DFT results

DFT (PBEsol) run on KSbF4 (space group C2) finished: shear modulus (Hill average) = 6.89 GPa, Young's modulus (Hill average) = 18.43 GPa, Poisson's ratio (Hill average) = 0.337, longitudinal speed of sound in a polycrystal = 2.765 km/s, transverse speed of sound in a polycrystal = 1.371 km/s
EAM (force field) run on Au2Pd4PtNi (space group I4/mmm) finished: shear modulus (Hill average) = 48.64 GPa, Young's modulus (Hill average) = 133.9 GPa, elastic constant C11 = 223.8 GPa, elastic constant C12 = 169.4 GPa, elastic constant C13 = 159.0 GPa, elastic constant C33 = 210.9 GPa
DFT (PBEsol) run on BiNaKRb (space group P63mc) finished: shear modulus (Hill average) = 8.00 GPa, Young's modulus (Hill average) = 19.88 GPa, elastic constant C11 = 26.56 GPa, elastic constant C12 = 8.73 GPa, elastic constant C13 = 6.38 GPa, elastic constant C33 = 21.15 GPa
PET-OMAD-S+D3(BJ) (machine-learned potential) run on C54H58Sn2 (space group P-1) finished: shear modulus (Hill average) = 4.16 GPa, Young's modulus (Hill average) = 10.72 GPa, Poisson's ratio (Hill average) = 0.287
EAM (force field) run on Ta5W4Mo (space group P4/mmm) finished: shear modulus (Hill average) = 99.68 GPa, Young's modulus (Hill average) = 262.3 GPa, elastic constant C11 = 343.7 GPa, elastic constant C12 = 183.7 GPa, elastic constant C13 = 184.1 GPa, elastic constant C33 = 344.4 GPa
PET-MAD-S 1.6 (machine-learned potential) run on PbSrH6 (space group R-3) finished: shear modulus (Hill average) = 10.36 GPa, Young's modulus (Hill average) = 28.14 GPa, elastic constant C11 = 69.02 GPa, elastic constant C12 = 17.69 GPa, elastic constant C13 = 7.08 GPa, elastic constant C33 = 97.14 GPa
PET-OMat-S (machine-learned potential) run on Ni2Pt2Co3Mn3 (space group P4mm) finished: shear modulus (Hill average) = 65.49 GPa, Young's modulus (Hill average) = 175.2 GPa, elastic constant C11 = 263.8 GPa, elastic constant C12 = 93.54 GPa, elastic constant C13 = 171.3 GPa, elastic constant C33 = 230.8 GPa
hybrid DFT (HSE06) run on Sn2Rh3Ca (space group P6/mmm) finished: shear modulus (Hill average) = 66.86 GPa, Young's modulus (Hill average) = 170.4 GPa, elastic constant C11 = 180.1 GPa, elastic constant C12 = 60.16 GPa, elastic constant C13 = 105.3 GPa, elastic constant C33 = 290.2 GPa